Simulation summary

platinum palladium silicide PtPdSi$_{2}$ (Pmn2$_{1}$), +1% biaxial strain parallel to (010) by TPSS → near-Fermi-level density of states (DOS, window half-width ≈ 0.2 eV) 0.274 states/eV per atom
CsAlSiO4 (Pnc2) by RPBE → m$_{h}$* (harmonic average over directions) 4.913 m_e
GeTi2C2Sn (P3m1) by PET-MAD-S 1.6 (machine-learned potential) (remark: without LO-TO splitting) → top zone-centre optical mode 702 cm-1
Al7As3PSb3 (P1) by DFT (PBEsol) (remark: doubtful) → effective mass of electrons 0.32 m_e
HfZr3N4 (Cmmm), -1.6% biaxial strain in the (010) plane by DFT (PBE) → near-Fermi-level density of states (DOS, window half-width ≈ 0.2 eV) 0.331 states/eV per atom, E$_{strain}$ 12.76 meV per atom, average in-plane stress (tensile positive) -10.91 GPa
Hg2 Se1 Te1 (P3m1), lattice parameters set to Cd$_{2}$SeTe values by Stillinger-Weber (force field) → incompressibility 47 GPa
TiSnSe4, sheet, -1.5% biaxial strain in its plane by DFT (PBE) → E$_{vac}$ − E$_{F}$ 5.7 eV
MgCuZn intermetallic (Imma), +1.6% biaxial strain parallel to (001) by DFT (PBEsol) → d$_{max}$ from Mg to its first coordination shell 3.125 angstrom, strain perpendicular to the (001) plane -1.161 %